formula	symmetry	system	method	remark	a_iso(²⁷Al) [MHz]	axial part b of the aluminum-27 hyperfine interaction (A∥ = A_iso + 2b) [MHz]
α-Al2O3	R-3c	rhodium in an interstitial position (Rh_{i}), charge 0, spin 1/2, about C1 symmetry, nucleus: Al with 5 O at 1.78 to 2.20 Å and 1 Rh at 2.16 Å, 2.16 Å from the atom with the most spin	PBEsol on HSE06 geometries	the isotropic part lacks core polarization	-49.9	-0.47
wurtzite AlN	P63mc	Sc on Al's site next to a vacancy of Al, charge -2, spin 1/2, about C1 symmetry, nucleus: Al with 4 N at 1.86 to 1.89 Å, 1.89 Å from the atom with the most spin	DD-PBE0 on HSE06 geometries	the isotropic part lacks core polarization	-25.5	1.28